DFT results

With r²SCAN, we obtain for mercury vanadium oxide (Hg3V2O6) (P21/c, no. 14) a modulus of rigidity (G) of 15 GPa and a modulus of elasticity in tension of 39 GPa.
With PBEsol, we obtain for yttrium gold nitride (Y4AuN3) (R-3m, no. 166) a modulus of rigidity (G) of 76 GPa and a modulus of elasticity in tension of 192 GPa.
Calculations on MoTc4Si3 (C2/m) with r²SCAN yield a modulus of rigidity (G) of 103 GPa and a modulus of elasticity in tension of 274 GPa.
With r²SCAN, we obtain for Sc2Tc3Ru (P63/mmc) a modulus of rigidity (G) of 49 GPa and a modulus of elasticity in tension of 136 GPa.
Calculations on Ra2BaCoO6 (P-1, no. 2) with r²SCAN+U yield a modulus of rigidity (G) of 23 GPa and a modulus of elasticity in tension of 60 GPa.
In the lab, TiAl3 (I4/mmm) shows a shear modulus of 93 GPa (tI8, polycrystal, average of single-crystal constants) and a Young's modulus of 220 GPa (nanoindentation). Calculations on D022 TiAl3 (I4/mmm) with r²SCAN yield a modulus of rigidity (G) of 97 GPa and a modulus of elasticity in tension of 228 GPa.
Calculations on Ta4GeC3 (P63/mmc, no. 194) with r²SCAN+rVV10 yield a modulus of rigidity (G) of 138 GPa and a modulus of elasticity in tension of 353 GPa.
With r²SCAN, we obtain for TlBO2 (R-3c, no. 167) a modulus of rigidity (G) of 8 GPa and a modulus of elasticity in tension of 23 GPa.
With r²SCAN+rVV10, we obtain for MgPo (F-43m, no. 216) a modulus of rigidity (G) of 11 GPa and a modulus of elasticity in tension of 30 GPa.
Calculations on InSn2SbO8 (Immm) with r²SCAN yield a modulus of rigidity (G) of 87 GPa and a modulus of elasticity in tension of 227 GPa.
Measurements on CuInTe2 (I-42d) find a Young's modulus of 64 GPa (chalcopyrite, ultrasound). Calculations on copper indium telluride (CuInTe2) (I-42d, no. 122) with r²SCAN+rVV10 yield a modulus of rigidity (G) of 22 GPa and a modulus of elasticity in tension of 57 GPa.
Calculations on AuPd2Sc3SiSb2 (Imm2, no. 44) with PBEsol yield a modulus of rigidity (G) of 50 GPa and a modulus of elasticity in tension of 131 GPa.
Calculations on MgThAsN (R-3m, no. 166) with r²SCAN yield a modulus of rigidity (G) of 56 GPa and a modulus of elasticity in tension of 139 GPa.
Calculations on iron osmium aluminum silicide (Fe8Os8Al28Si3) (P2, no. 3) with r²SCAN yield a modulus of rigidity (G) of 130 GPa and a modulus of elasticity in tension of 307 GPa.
Calculations on Bi2OF4 (R-3m, no. 166) with r²SCAN+rVV10 yield a modulus of rigidity (G) of 24 GPa and a modulus of elasticity in tension of 66 GPa.
With r²SCAN, we obtain for palladium tin oxide (PdSn2O6) (P42/mnm, no. 136) a modulus of rigidity (G) of 93.6 GPa and a modulus of elasticity in tension of 245 GPa.
With r²SCAN, we obtain for spinel Rh2CdO4 a modulus of rigidity (G) of 44 GPa and a modulus of elasticity in tension of 122 GPa.
Calculations on TaNb2Sn (P42/mmc) with r²SCAN yield a modulus of rigidity (G) of 48 GPa and a modulus of elasticity in tension of 133 GPa.
Calculations on Zn3LaSrNaO6 (P1, no. 1) with r²SCAN yield a modulus of rigidity (G) of 31 GPa and a modulus of elasticity in tension of 85 GPa.
Calculations on Sr2TeF2 (I4/mmm, no. 139) with r²SCAN yield a modulus of rigidity (G) of 27 GPa and a modulus of elasticity in tension of 68 GPa.
Calculations on UCoC2 (P4/nmm) with r²SCAN yield a modulus of rigidity (G) of 143.1 GPa and a modulus of elasticity in tension of 356 GPa.
With r²SCAN+U, we obtain for TiMnPbBaO6 (R3m, no. 160) a modulus of rigidity (G) of 76 GPa and a modulus of elasticity in tension of 185 GPa.
Calculations on CuSi2N3 (Cmc21, no. 36) with r²SCAN+rVV10 yield a modulus of rigidity (G) of 112 GPa and a modulus of elasticity in tension of 281 GPa.
With r²SCAN+rVV10, we obtain for sodium magnesium bismuth selenide (NaMg2BiSe) (P21/c, no. 14) a modulus of rigidity (G) of 16 GPa and a modulus of elasticity in tension of 41 GPa.
Calculations on barium gallium carbide (BaGaC3) (P6/mmm, no. 191) with r²SCAN yield a modulus of rigidity (G) of 50 GPa and a modulus of elasticity in tension of 129 GPa.
With r²SCAN, we obtain for the Os-Ir compound OsIr (Pmma, no. 51) a modulus of rigidity (G) of 197 GPa and a modulus of elasticity in tension of 509 GPa.
Calculations on lithium beryllium phosphide (LiBeP) (R3m, no. 160) with r²SCAN+rVV10 yield a modulus of rigidity (G) of 66 GPa and a modulus of elasticity in tension of 156 GPa.
Calculations on Sc7O8 (Fm-3m) with PBEsol yield a modulus of rigidity (G) of 113 GPa and a modulus of elasticity in tension of 279 GPa.
With r²SCAN, we obtain for Sc2Nd2BaLi2Te6 (R-3m, no. 166) a modulus of rigidity (G) of 22 GPa and a modulus of elasticity in tension of 57 GPa.
Calculations on copper tantalum oxide (Cu3TaO4) (I23, no. 197) with r²SCAN+U yield a modulus of rigidity (G) of 19 GPa and a modulus of elasticity in tension of 52 GPa.
With r²SCAN+U, we obtain for Fe3Ge2O8 (Cmce) a modulus of rigidity (G) of 72 GPa and a modulus of elasticity in tension of 187 GPa.
With r²SCAN, we obtain for Ta3C2H (R3m, no. 160) a modulus of rigidity (G) of 121 GPa and a modulus of elasticity in tension of 317 GPa.